Ni2FeF7 in P21 / r2SCAN+U / volume 11.7 Å³ per atom